First-principles data

| Compound | Space group | Functional | Calculated smallest direct gap [eV] |
|---|---|---|---|
| ordered Zn₀.₇₅Cd₀.₂₅Te | P6₃mc | HSE06@PBE | 1.983 |
| HfO₄Si | P2 | HSE06 | 6.438 |
| In2GaAlAs4 | Pmm2 | r²SCAN+D3(BJ) | 0.827 |
| Ge₂N₄Sn | P2₁/m | PBE0 | 2.998 |